Calculated properties

We ran DFT-PBEsol on SrZn2Sb2 in P-3m1, trigonal (remark: doubtful) and found that its DOS within ~0.2 eV of E_F is 0.043 states/eV per atom.
We ran DFT-PBEsol on the (100) surface of FeB-type HfSi in Pnma, orthorhombic (10.3 Å thick) and found that its DOS within ~0.2 eV of E_F is 0.491 states/eV per atom.
When W4Mo3 in I4/mmm, tetragonal is calculated with DFT-PBEsol (remark: doubtful), the DOS within ~0.2 eV of E_F is 0.480 states/eV per atom.
We ran DFT-PBE on the (110) surface of HfTaC2 in P4/mmm, tetragonal (4.6 Å thick) and found that its DOS within ~0.2 eV of E_F is 0.280 states/eV per atom.